HgCdTe2 (space group R3m) (temperature: 300, doping: 20) was studied in r²SCAN, where its p-type Fermi surface complexity factor N<sub>v</sub>*K* at 10²⁰ cm⁻³ and 300 K equals 1.4, its ratio of the maximum p-type power factor along the best axis to the worst-axis power factor at the same carrier concentration and 300 K equals 1.1 and its two-signed thermopower at 300 K equals -36 μV/K.